Calculated properties

When neutral interstitial Ar in monoclinic AgSe3SrY (C2/m) (36-atom supercell, referenced to the pure elements) is calculated with HSE, the formation energy E_f is 2.33 eV.
We ran GGA-PBEsol on a neutral Mg antisite on the Sc site (14-fold site) in tetragonal Au2MgSc3 (P4/mmm) (54-atom supercell, referenced to the pure elements) and found that its formation energy E_f is 0.24 eV.
We ran GGA-PBEsol on a neutral Sc antisite on the Mg site in hexagonal Mg2Ni3Sc3 (P63/mcm) (32-atom supercell, referenced to the pure elements) and found that its formation energy E_f is -0.23 eV.
We ran PET-OMat-S (machine-learned potential) on a neutral Hg antisite on the Pd site (next to 6 Hg and 3 La) in trigonal HgLaPd (P31m) (27-atom supercell, referenced to the pure elements) and found that its formation energy E_f is 0.92 eV.
We ran MACE-MPA-0 (machine-learned potential) on neutral interstitial C in tetragonal FeGaZr4 (P4/mcc) (24-atom supercell, referenced to the pure elements) and found that its formation energy E_f is -0.46 eV.
When a neutral Zn-site vacancy (site 1 of 3) in trigonal CdS2Zn (P3m1) (36-atom supercell, referenced to the pure elements) is calculated with DFT-LDA (remark: doubtful: it includes the strain energy of another functional's geometry), the formation energy E_f is 4.19 eV.
When neutral interstitial C in trigonal Si7Zr10 (P-31m) (34-atom simulation cell, Si-rich chemical potentials) is calculated with BEEF-vdW (remark: doubtful: it includes the strain energy of another functional's geometry), the formation energy E_f is -0.83 eV.
When a neutral Cu-on-W antisite (12-fold site) in W2RuCuAl4 (Pmm2) (32-atom cell, from the pure elements) is calculated with WC (remark: doubtful: it includes the strain energy of another functional's geometry), the formation energy E_f is -0.25 eV.
We ran GGA-PBEsol on a neutral Ni antisite on the Zn site in tetragonal Ni9Ti2Zn (P4/mmm) (48-atom supercell, referenced to the pure elements) and found that its formation energy E_f is 0.92 eV.
When a neutral Br antisite on the Pb site in monoclinic BaBr2HgO2Pb (Cm) (28-atom supercell, referenced to the pure elements) is calculated with MACE-MPA-0 (machine-learned potential), the formation energy E_f is 3.09 eV.
We ran SevenNet-0 (machine-learned potential) on a neutral B interstitial in ScNbB3 (Cmcm) (50-atom cell, from the pure elements) and found that its formation energy E_f is 1.01 eV.
We ran r2SCAN+rVV10 on a neutral I antisite on the Te site in monoclinic GeI2Sr4Te (P2/m) (32-atom supercell, referenced to the pure elements) and found that its formation energy E_f is 0.87 eV.
When a neutral In-site vacancy (9-fold site) in trigonal In5La3Ni (P31m) (27-atom supercell, referenced to the pure elements) is calculated with MACE-MPA-0 (machine-learned potential), the formation energy E_f is 1.05 eV.
We ran GGA-PBEsol on neutral interstitial Sn in hexagonal AgC2Nb4Sn (P-6m2) (32-atom supercell, referenced to the pure elements) and found that its formation energy E_f is 0.01 eV.
We ran HSE on a neutral In vacancy in Rh2PtIn (I4/mmm) (32-atom cell, from the pure elements) (remark: doubtful: it includes the strain energy of another functional's geometry) and found that its formation energy E_f is 3.38 eV.
When a neutral Cd antisite on the Mg site (site 1 of 2) in monoclinic Cd2Mg2Se3Te (Cm) (32-atom supercell, referenced to the pure elements) is calculated with r²SCAN, the formation energy E_f is 1.28 eV.